Task: estimate the r2SCAN meta-GGA result for MgSr₅Se₄S₂ (C2/m).
Answer: formation energy from the elements -2.21 eV/atom

Task: estimate the DFT-LDA result for Al5N2As2Sb (R3m) (remark: doubtful: it includes the strain energy of another functional's geometry).
Answer: formation energy from the elements -0.40 eV/atom

Task: estimate the r2SCAN+SOC result for Bi₄Zr₄ZnMg₃ (I4mm).
Answer: formation energy from the elements -0.38 eV/atom

Q: What does r2SCAN+D3(BJ) give for SbGaSSe2 (R3m)?
A: The formation energy from the elements is -0.48 eV/atom.

Task: estimate the MACE-MPA-0 (machine-learned potential) result for PdCu₅V₂ (C222) (remark: not the ground state).
Answer: formation energy from the elements 0.09 eV/atom

Q: What does DFT (PBEsol) give for CdRbSbBr₃Cl₃ (P1)?
A: The formation energy from the elements is -1.18 eV/atom.

Task: estimate the LAK result for PbCdS₂ (P4/mmm).
Answer: formation energy from the elements -0.70 eV/atom

As measured, KO3 (I4/mcm) has a formation enthalpy of -260.2 kJ/mol (298 K).
Task: estimate the HSE06 hybrid DFT result for potassium ozonide (P2₁).
Answer: formation energy from the elements -0.37 eV/atom

Task: estimate the PET-OMAD-S (machine-learned potential) result for In₄BSb₅ (Imm2).
Answer: formation energy from the elements 0.11 eV/atom

Q: What does r2SCAN meta-GGA give for Cu₃AgIr (Cm)?
A: The formation energy from the elements is 0.11 eV/atom.

Q: What does r2SCAN meta-GGA give for TlInBr3 (R3)?
A: The formation energy from the elements is -1.05 eV/atom.

Q: What does DFT (PBEsol) give for Sr2CaMgZn2N4 (Amm2)?
A: The formation energy from the elements is -0.52 eV/atom.

Task: estimate the PET-OMAD-S (machine-learned potential) result for Y₄S₂TeSeH₄ (C2/m).
Answer: formation energy from the elements -1.49 eV/atom

Task: estimate the optB88-vdW result for Si₆C₄SnGe (Cm) (remark: doubtful: it includes the strain energy of another functional's geometry).
Answer: formation energy from the elements 0.48 eV/atom

Q: What does optB88-vdW give for Pb2HgSeTe2 (Imm2) (remark: doubtful: it includes the strain energy of another functional's geometry)?
A: The formation energy from the elements is -0.29 eV/atom.

Task: estimate the SevenNet-l3i5 (machine-learned potential) result for NiLuSiN (P4/nmm).
Answer: formation energy from the elements -1.01 eV/atom

Task: estimate the HSE06 hybrid DFT result for Ti4CoCu3 (P4mm).
Answer: formation energy from the elements -0.03 eV/atom

Q: What does HSE06 hybrid DFT give for GaLaSi (C2/m)?
A: The formation energy from the elements is -0.65 eV/atom.

Q: What does HSE06 hybrid DFT give for NiPtMo₂ (Cmmm) (remark: doubtful: it includes the strain energy of another functional's geometry)?
A: The formation energy from the elements is -0.04 eV/atom.

Task: estimate the r2SCAN+SOC result for Sn₃CdSe₄ (P4/mmm).
Answer: formation energy from the elements -0.45 eV/atom

Task: estimate the RPA@r2SCAN result for SrCaMo2O8 (I-4).
Answer: formation energy from the elements -2.64 eV/atom

Task: estimate the DFT (PBEsol) result for Pb₅STe₄ (R3̄m).
Answer: formation energy from the elements -0.40 eV/atom

Task: estimate the PET-OMAD-S (machine-learned potential) result for PtZrHfTeS₅ (Cm) (remark: doubtful: it includes the strain energy of another functional's geometry).
Answer: formation energy from the elements -1.07 eV/atom

Q: What does DFT-LDA give for WCoPt (Imm2)?
A: The formation energy from the elements is -0.21 eV/atom.